## Ga4Se3Te3 (space group Cm), (010) surface, 6.1 Å film
WC results
remark: doubtful: it includes the strain energy of another functional's geometry
surface energy γ: 0.44 J m-2